Calculated properties

crystal & case & theory & density of states within about 0.2 eV of the Fermi level [states/eV per atom] & spin polarisation near the Fermi level [%] & largest spin moment on one atom [μB] \\
\hline
Ca₃MnGa₃Ge₂ & (10-10) thin film, about 12 Å thick, orientation given in the ordered crystal's axes, with magnesium in place of the outermost calcium & HSE06 & 0.293 & -16.23 & 4.069 \\